Calculated properties

Formula; Symmetry; Case; Method; Maximum isomer shift difference Δδ between ⁵⁷Fe sites [mm/s]; ⁵⁷Fe quadrupole splitting [mm/s]
FeO(OH); Cmc21; element: Fe; r2SCAN+rVV10; 0.06; 0.54